{"compound": "exchange reaction Ga(C2H5)3(g) + Al(CH3)3(g) → Ga(C2H5)2(CH3)(g) + Al(C2H5)(CH3)2(g)", "method": "ωB97M-V//ωB97X-D3(BJ)", "remark": "not checked against measurements", "Gibbs energy of reaction at 100 °C and 1 bar [kJ/mol]": -5.6, "Gibbs energy of reaction at 200 °C and 1 bar [kJ/mol]": -8.0, "Gibbs energy of reaction at 300 °C and 1 bar [kJ/mol]": -10.3, "Gibbs energy of reaction at 400 °C and 1 bar [kJ/mol]": -12.7}